Simulation summary

Q: What does LC-ωPBE-D3(BJ)/SMD//B3LYP-D4 with no outer waters and a literature proton hydration energy give for the formation of [Mn(C6H5O7)(OH)(H2O)4]²⁻ and H⁺ from [Mn(C6H5O7)(H2O)4]⁻ and H2O in water (ligand, in any protonation state: citrate) (remark: the same calculation in ωB97M-V/SMD missed its lab check; the method's mean absolute error on like measurements is 4.1 log units)?
A: The ionisation constant pKa at 25 °C is 18.6.

Task: estimate the LC-ωPBE-D3(BJ)/SMD//B3LYP-D4 with no outer waters and a literature proton hydration energy result for the dissociation of [Ce(NO3)(H2O)8]³⁺ in water into [Ce(NO3)(OH)(H2O)6]²⁺, H2O and H⁺ (ligand, in any protonation state: nitrate) (remark: the same calculation in ωB97M-V/SMD missed its lab check; the method's mean absolute error on like measurements is 4.1 log units).
Answer: ionisation constant pKa at 25 °C -13.2